{"compound": "CH3CH2NHCH3 on Co/Si-terminated CoSi2(110)", "method": "rev-vdW-DF2", "zero-point energy change on adsorption [eV]": 0.08, "net Bader charge on the adsorbate [e]": 0.10, "work function change on adsorption (one adsorbate per 1.21 nm²) [eV]": -0.90, "highest harmonic wavenumber of the adsorbate [cm-1]": 3303}
{"compound": "a single In adatom on bare NiSi(010), in the setting Pnma, whose b is the shortest axis", "method": "r2SCAN+rVV10", "remark": "this method missed its lab check on barriers; probably depends on the cell's size; the thin slab distorts; the surface is metastable, as it has a lower form", "hopping diffusion barrier in the easiest direction [eV]": 0.489, "hopping diffusion barrier in the second easiest direction [eV]": 0.784}
{"compound": "Ge at the Σ13 (510)[001] STGB in bcc Mo", "system": "1 solute atom per 0.76 nm²", "method": "RPBE", "remark": "only its sign in r2SCAN was checked against measurements", "Rice-Wang change in the work of separation per solute atom (negative if embrittling) (solute left where the cleavage finds it) [eV]": -1.18}
{"compound": "4H-SiC", "space_group": "P6_3mc", "system": "defect pair of an As atom occupying a Si lattice site and an interstitial N atom, 4H polytype, charge 0, C1 symmetry, local vibrational mode: the highest of 2, an asymmetric C-N-Si stretch", "method": "HSE06 at r2SCAN's lattice", "harmonic wavenumber [cm-1]": 1350}
{"compound": "restructured C54 TiSi2(001) with 11.5 I nm⁻² adsorbed on the initially bare surface", "system": "removal of one surface atom as SiI4(g), 1.57 nm² slab cell", "method": "RPBE//r2SCAN+rVV10", "remark": "not checked against measurements; a rebuilt layer, which a real surface needn't reach; an upper bound; r2SCAN+rVV10's magnetism here may be an artefact", "removal energy (at the easiest site found, with any ligands taken from the surface) [eV]": -0.72}
{"compound": "beta-Si3N4", "system": "defect pair of a C atom occupying a Si lattice site and the N vacancy, N site surrounded by 3 Si atoms averaging 1.74 Å away, m_tot(q = 0) = 1 μB, m_tot(q = -1) = 0 μB, q = 0 not in its ground-state configuration", "method": "HSE06", "remark": "such barriers missed their lab check, and real ones can be far lower", "classical capture barrier from the configuration-coordinate curves (electron capture at charge 0) [eV]": 0.63, "Marcus capture barrier (electron capture at charge 0) [eV]": 0.31, "classical capture barrier from the configuration-coordinate curves (hole capture at charge -1) [eV]": 1.59, "Marcus capture barrier (hole capture at charge -1) [eV]": 1.40}
{"compound": "Si(100)-(2×1), with one H on each dimer atom, after adsorbing 3.4 HF per nm²", "system": "reaction HF(g) → HF(surface, split or whole), 1.18 nm² cell", "method": "rev-vdW-DF2//r2SCAN+rVV10", "remark": "r2SCAN+rVV10 missed its lab check on metals; a rebuilt layer, which a real surface needn't reach", "mean reaction energy (from 2.5 per nm² up to this coverage) [eV]": -1.12}
{"compound": "α-cristobalite SiO2(101) with 4.9 NH2 per nm²", "system": "band of the C-C stretch of CH3 bonded to C (mixed with the N-C stretch of CH2 bonded to C and N; the lower in wavenumber of 2 such; 2 modes per cell) at the reacting site after the step N-H* + Hf(NEtMe)4 → N-Hf(NEtMe)3* + HNEtMe, 1.6 nm² cell", "method": "rev-vdW-DF2", "remark": "such values missed their lab check in r2SCAN+rVV10; one of several forms of this termination; the product may have lower forms", "harmonic wavenumber (intensity-weighted mean) [cm-1]": 861}
{"compound": "Si-Si bond rupture of Si(OH)F-Si under attack by water (with help from H3PO4) in aqueous solution, on an edge of a ten-atom cage of silicon with H caps, as on a (100) face (cluster model)", "system": "3 extra explicit H2O, [etchant] = 1 M, associative pathway", "method": "PBE0-D3(BJ)/SMD//B3LYP-D4", "remark": "this method missed its lab check; the change with temperature is unreliable", "log10 of the Eyring rate per bond in s⁻¹ (80 °C, 1 mol/L of etchant)": -1.4, "log10 of the Eyring rate per bond in s⁻¹ (160 °C, 1 mol/L of etchant)": -0.7}
{"compound": "bare Pd(111)", "system": "ordered monolayer of the phosphonic acid C8H19O3P (R-PO(OH)2 → RPO3H* + ½ H2, R = octyl), 3.81 molecules per nm², 1 per cell", "method": "r2SCAN+rVV10 on rev-vdW-DF2 geometries", "remark": "not checked against measurements; r2SCAN+rVV10's magnetism here may be an artefact; without spin, though the layer may be magnetic", "reaction energy per molecule (from the uncoated surface and the gas, negative if favourable) [eV]": -1.88}
{"compound": "amorphous indium-gallium oxide (2:1 In:Ga)", "system": "O vacancy holding one H (charge 0; as H on metal; the missing O was bonded to 2 In and 2 Ga; nearest metals In at 1.8 Å, Ga at 2.1 Å, In at 2.5 Å, Ga at 2.9 Å and In at 3.0 Å)", "method": "r2SCAN", "remark": "not checked against measurements; a learned potential made the glass; it may ionize in a larger cell; this form is never the stable one in HSE06", "standard deviation of the whole ESR pattern from In, Ga and H hyperfine splittings [mT]": 345.1, "standard deviation of the whole ESR pattern from In, Ga and H hyperfine splittings (without the nucleus that adds most) [mT]": 115.0, "participation ratio of the spin (as a share of a cell of about 180 atoms)": 0.051}
{"compound": "wurtzite GaN", "system": "defect pair of a Sc atom occupying a Ga lattice site and an interstitial H atom, ground-state configuration in each charge state", "method": "r2SCAN", "remark": "not checked against measurements", "lowest principal value of the elastic dipole (positive if it expands the crystal) (charge -1, Fermi level at the valence band top) [eV]": 9.2, "middle principal value of the elastic dipole (positive if it expands the crystal) (charge -1, Fermi level at the valence band top) [eV]": 10.1, "highest principal value of the elastic dipole (positive if it expands the crystal) (charge -1, Fermi level at the valence band top) [eV]": 13.5}